r2SCAN+rVV10 gives the reaction O-H* + SiCl4 → O-SiCl3* + HCl (first ligand exchange) on hydroxylated β-Ga₂O₃(010) with 5.8 terminal OH nm⁻² plus 5.8 bridging OH nm⁻² (simulation cell of area 1.37 nm²) (remark: not checked against measurements) a reaction energy from separated reactants to separated products of -0.72 eV, a reaction energy at the best site found, after byproduct desorption and relative to the separated reactants of -0.79 eV, a ΔE_rxn from separated reactants to products still adsorbed on the surface of -1.14 eV and a desorption energy E_des of the gaseous product of 0.42 eV.

DFT-PBEsol predicts that antimony as a solute on the (111) face of Cu (space group Fm3̄m) (Sb substituting for an edge Cu atom of the close-packed B-type step (triangular microfacet) on unreconstructed vicinal (332), terrace width 11.7 Å, one Sb per 7.6 Å of step) has a vertical distance above the unrelaxed step edge of 0.24 angstrom, an in-plane offset Δx from the unrelaxed step edge in the step-down direction of 0.09 angstrom and a nearest Sb–Cu separation of 2.60 angstrom.

HISS predicts that a defect pair of a Ca substitutional on Ga and a P substitutional on N in wurtzite GaN (μ_tot(q = +2) = 1 μB, μ_tot(q = +1) = 0 μB, q = +2 in a metastable atomic configuration) (remark: it has rearranged away from the named sites; one charge is never the lowest (negative U); this method missed its lab check) has a (2+/+) thermodynamic transition level above the valence band edge of 0.32 eV and a (2+/+) thermodynamic transition level below the conduction band edge of 3.74 eV.

HSE06 on r2SCAN+rVV10 geometries gives Sc/Cl co-doped Hf₀.₅Zr₀.₅O₂ (antipolar o-phase, Pbca, 6.25% Sc on cation sites, 3.12% Cl on anion sites) (fully relaxed, single Hf₁₅Zr₁₅Sc₂O₆₂Cl₂ SQS) (remark: not checked against measurements) a HOMO energy relative to the polar Pca2_1 phase, anion-aligned of -0.06 eV and a conduction-band-minimum shift from the polar Pca21 phase's value, anion-aligned of -0.07 eV.

r2SCAN+rVV10 gives initially bare hexagonal La2O3(0001), after replacing 3.3 O per nm² by 2 Cl each (1.20 nm² cell) (remark: a rebuilt layer, which a real surface needn't reach) a broken backbonds per supercell of 22.

DFT-r2SCAN predicts that vacancy-mediated migration of Ge in IrSi (space group Pnma) (substitutional on the Si site, paired with a Si vacancy, b < a < c setting, chemical potentials limited by the elemental phases or spontaneous vacancy formation, competing compounds neglected) (remark: this method missed its lab check; diffusion in real samples may be far faster) has an Ir-rich activation energy for diffusion via equilibrium vacancies of 3.29 eV and a Si-rich activation energy for diffusion via equilibrium vacancies of 4.75 eV.

DFT-r2SCAN gives a regular Si-Si bond near the SiO₂/Si(001) interface (model 2) (1.9 Å into the Si from interface 1, total charge 0, reaction: Si-Si + NH3 → Si-NH2 + H-Si) (remark: one path at one site in one model; an end point may not be fully relaxed; the path dips below its start; not checked against measurements) an energy difference between final and initial states, E_f − Ei of -0.06 eV.

DFT-r2SCAN predicts that vacancy-mediated migration of Cd in TiAl₃ (space group I4/mmm) (replacing aluminum, with an aluminum-site vacancy as its partner) (remark: in the lowest pair an atom of Ti has filled the Al vacancy and left its own site empty) has a net atomic charge of Cd from Bader analysis, lowest-energy state of -1.18 e, a μ(Cd) in the lowest-energy state of 0.01 μ_B, a defect-induced volume change upon relaxation, lowest-energy state of 3.1 Å^3, a shortest Cd-Al distance in the lowest-energy state of 2.76 angstrom and a shortest Cd-Ti distance in the lowest-energy state of 2.85 angstrom.